Calculated properties

* indium(II) telluride(1 0 1) slab [I4/mcm, #140], 5.4 Å film: WC (remark: doubtful: it includes the strain energy of another functional's geometry) E_surf 0.28 J/m^2
* rhombohedral cadmium metatitanate(10-11) slab, 13.0 Å film: MACE-MPA-0+D3(BJ) (machine-learned potential) E_surf 1.27 J/m^2
* Sb2AsClBr2 [Pmn21, #31], isolated sheet, 1 layer: PBE+D3(BJ) (remark: doubtful: the cell's symmetry or starting geometry may have kept it from a lower structure) E_vac − E_VBM 4.73 eV
* Li2CuO2 [C2/m], Au substituting for Cu, 1 in 5: WC (remark: doubtful) mean density of states in a window of roughly ±0.4 eV centred on E_F 0.376 states/eV per atom
* iron arsenide sulfide(0 1 0) slab [P21/c, #14], 11.2 Å film: DFT-r2SCAN (remark: doubtful: it includes the strain energy of another functional's geometry) E_surf 1.31 J/m^2
* Mg10Al3In [Cm]: DFT (LDA) mean density of states in a window of roughly ±0.4 eV centred on E_F 0.353 states/eV per atom
* Pt3PdBi8 [R-3]: PET-OMat-S (machine-learned potential) bulk modulus 68 GPa
* Sr3CaSc2Ru2O12 [R3]: SevenNet-l3i5 (machine-learned potential) formation energy from the elements -2.46 eV/atom
* Si3CGe2 [I-4m2, #119], point defect Sb_Ge, 10% Sb: GFN1-xTB (tight binding) mean density of states in a window of roughly ±0.4 eV centred on E_F 0.132 states/eV per atom
* HfZrSe4 [C2/m], sheet, 1 layer: HSEsol E_vac − E_VBM 6.04 eV
* Janus PtSSe [P3m1], sheet, 1 layer: DFT-r2SCAN (remark: doubtful: it includes the strain energy of another functional's geometry) formation energy from the elements -0.43 eV/atom
* SnPtSSe3 [Pm], sheet, 2 layers: r2SCAN+rVV10 (remark: doubtful) EA 4.62 eV
* W2B [I4/mcm], neutral N interstitial, under -2% of biaxial strain in the (001) plane, 24-atom cell: DFT-PBE maximum change in position of a host atom 0.264 angstrom
* InGaAs2(11-20) slab [P3m1, #156], 8.4 Å film: r2SCAN+D4 E_vac − E_VBM 5.36 eV
* ScGa2AlO6 [Cm, #8]: MACE-MPA-0 (machine-learned potential) formation energy from the elements -2.71 eV/atom
* Al3GaF12 [Im-3m, #229]: DFT-PBEsol formation energy from the elements -3.27 eV/atom
* dizirconium silicide [I4/mcm, #140], point defect Ge_Si, 1 in 8: DFT-PBEsol substitution energy E_sub 0.13 eV
* Y2Te2Se, point defect Sb_Te in a sheet, 1 in 14: r2SCAN+D3(BJ)-ATM (remark: doubtful) total spin magnetic moment of the cell 1 μB, largest on-site spin moment 0.285 μB
* Zr3TiO8 [I-42m, #121]: DFT-PBEsol atomic volume 10.9 Å³/atom
* θ-Al2O3 [C2/m], (100) surface, 5.7 Å film: PBE+D3 E_vac − E_VBM 6.98 eV
* elemental manganese(1 1 0) slab [Fm-3m, #225], 8.7 Å film: PET-OMat-S (machine-learned potential) E_surf 2.76 J/m^2
* Mo4S3Se2Te3 [Cm, #8]: r2SCAN+D3(BJ)-ATM (remark: doubtful: it includes the strain energy of another functional's geometry) formation energy from the elements -0.67 eV/atom
* GaAlN2(1 1 0) slab [P4/mmm, #123], 16.6 Å film: DFT-PBEsol E_vac − E_VBM 4.40 eV
* GaAlPAs [R3m, #160], point defect In_Al, 1 in 7: rSCAN (remark: doubtful: it includes the strain energy of another functional's geometry) substitution energy E_sub 0.84 eV